Simulation summary

(101) surface of α-cristobalite SiO₂ with 4.9 Q³ silanols/nm², band of the antisymmetric C-H stretch of CH2 bonded to C and O (one mode per cell) at the reacting site after the step O-H* + SiMe3(OEt) → O-SiMe2(OEt)* + CH4, 1.6 nm² cell by PBEsol (remark: not checked against measurements; the product may have lower forms) => infrared intensity per cell for polarization perpendicular to the surface 0.0 km/mol
hexagonal MoTe₂, Fe interstitial (Feᵢ), in the growth that favours it most, with chemical potentials relative to the elements of 0 eV for Fe by r2SCAN+rVV10 with HSE06 band edges (remark: a lower state may be missing; not checked against measurements) => formation energy in the +2 charge state with the Fermi level at the valence band maximum 1.22 eV, formation energy in the +1 charge state with the Fermi level at the valence band maximum 0.76 eV, formation energy in the 0 charge state with the Fermi level at the valence band maximum 1.39 eV, formation energy in the -1 charge state with the Fermi level at the valence band maximum 2.55 eV, formation energy (EF = Eg/2) 1.35 eV